Calculated properties

PtCu (space group #5), -2.4% equibiaxial strain in (100) by DFT-r2SCAN -> longest Cu–X distance (X = first-shell neighbor) 2.752 Å, ε⊥ (normal to the (100) plane) 2.179 %
Cu2HgGeSe3Te (space group #8), uniaxial strain ∥ [010]: +3.6% by DFT-r2SCAN -> longest Cu–X distance (X = first-shell neighbor) 2.578 Å, strain averaged over the two transverse directions -1.192 %
Cu2ZnGeSe4 (space group Pmn21) by DFT-r2SCAN -> longest Cu–X distance (X = first-shell neighbor) 2.420 Å
Co2Ni2Cu3 (space group #44), uniaxial strain ∥ [001]: -1.5% by DFT-r2SCAN -> longest Cu–X distance (X = first-shell neighbor) 2.531 Å, strain averaged over the two transverse directions 0.470 %
Ba2FeCu3Ga10 (space group Cm), at 2.5 GPa by DFT-r2SCAN -> longest Cu–X distance (X = first-shell neighbor) 2.600 Å, volumetric strain -3.492 %
CoRh3Cu4Al8 (space group #44), -0.75% equibiaxial strain in (001) by DFT-r2SCAN -> longest Cu–X distance (X = first-shell neighbor) 2.881 Å, ε⊥ (normal to the (001) plane) 0.410 %
Ca3RhCu (space group #11), -1.6% equibiaxial strain in (100) by DFT-r2SCAN -> longest Cu–X distance (X = first-shell neighbor) 2.327 Å, ε⊥ (normal to the (100) plane) 1.822 %
FeCu2 (space group #69), +1.5% equibiaxial strain in (001) by DFT-PBEsol (remark: not the ground state) -> longest Cu–X distance (X = first-shell neighbor) 2.547 Å, ε⊥ (normal to the (001) plane) -2.062 %
GdCu2 (space group #74), -1.5% equibiaxial strain in (001) by DFT-PBEsol -> longest Cu–X distance (X = first-shell neighbor) 3.086 Å, ε⊥ (normal to the (001) plane) 1.823 %
CuPtCo2O4 (space group #13), P = 6 GPa by DFT-r2SCAN -> longest Cu–X distance (X = first-shell neighbor) 1.908 Å, volumetric strain -2.581 %
Cu4AlInS6 (space group Cm), +2% uniaxial strain along [001] by DFT-r2SCAN -> longest Cu–X distance (X = first-shell neighbor) 2.354 Å, strain averaged over the two transverse directions -0.667 %
CaCu4SbAs (space group Cmmm), at 12 GPa by DFT-r2SCAN -> longest Cu–X distance (X = first-shell neighbor) 2.777 Å, volumetric strain -9.980 %
Cu3InSn3Bi (space group #25), P = 3 GPa by DFT-r2SCAN -> longest Cu–X distance (X = first-shell neighbor) 2.819 Å, volumetric strain -4.882 %
CuInTe2 (space group Pmn21), -1.5% biaxial strain in the (001) plane by DFT-r2SCAN -> longest Cu–X distance (X = first-shell neighbor) 2.620 Å, ε⊥ (normal to the (001) plane) 1.796 %
Ag2CuIn2 (space group #12), +1.5% equibiaxial strain in (010) by DFT-r2SCAN -> longest Cu–X distance (X = first-shell neighbor) 2.734 Å, ε⊥ (normal to the (010) plane) -1.327 %
Zr2MnCu (space group Immm), -3% biaxial strain in the (001) plane by DFT-r2SCAN -> longest Cu–X distance (X = first-shell neighbor) 3.296 Å, ε⊥ (normal to the (001) plane) 3.474 %
PtCu3 (space group #25), uniaxial strain ∥ [010]: -1% by DFT-PBEsol -> longest Cu–X distance (X = first-shell neighbor) 2.753 Å, strain averaged over the two transverse directions 0.285 %
AgCu2 (space group #63) by DFT-r2SCAN -> longest Cu–X distance (X = first-shell neighbor) 3.125 Å
CuMoO4-III (space group P-1) by DFT-r2SCAN -> longest Cu–X distance (X = first-shell neighbor) 1.977 Å
copper pyroarsenate (space group #12), uniaxial strain ∥ [001]: +0.8% by DFT-r2SCAN -> longest Cu–X distance (X = first-shell neighbor) 1.981 Å, strain averaged over the two transverse directions -0.242 %
orthorhombic copper germanate by r2SCAN+D3(BJ) -> longest Cu–X distance (X = first-shell neighbor) 1.937 Å
Pt2NiCu9 (space group Cmmm), +3% biaxial strain in the (001) plane by DFT-r2SCAN -> longest Cu–X distance (X = first-shell neighbor) 2.765 Å, ε⊥ (normal to the (001) plane) -4.753 %
Au7AgCuSn3 (space group #44), uniaxial strain ∥ [010]: -2.4% by DFT-r2SCAN -> longest Cu–X distance (X = first-shell neighbor) 2.960 Å, strain averaged over the two transverse directions 1.079 %
Ni3AgCuGa3 (space group #25) by DFT-r2SCAN -> longest Cu–X distance (X = first-shell neighbor) 2.735 Å